## MgTl2SiTe3Se [Cm]
DFT (PBEsol) results
incompressibility: 26 GPa

## Sr5N2Se2 [No. 12]
DFT (PBEsol) results
incompressibility: 48 GPa